Calculated properties

GLLB-SC run on zincblende BP finished: electron effective mass = 0.32 m_e [measured: electron mass 0.67 m_e (zincblende, 300 K)]
PBEsol+D3(BJ) run on Ca2SrP2O8 in R-3m finished: electron effective mass = 1.12 m_e
DFT-PBEsol run on CsAgP2S6 in Imm2 (remark: doubtful) finished: electron effective mass = 1.01 m_e
DFT-PBE run on Lu4Ti3O12 in R-3 finished: electron effective mass = 1.46 m_e
WC run on Cs4BiTaCl12 in R-3m (remark: doubtful) finished: electron effective mass = 4.19 m_e
vdW-DF-cx run on LiNbO3 in R-3, on the lattice of LiAsO3 (remark: doubtful) finished: electron effective mass = 1.47 m_e
DFT-PBEsol run on Pd3Nb2Se8 in Pbam finished: electron effective mass = 0.48 m_e
DFT-PBEsol run on PbFCl-type SrFCl finished: electron effective mass = 0.54 m_e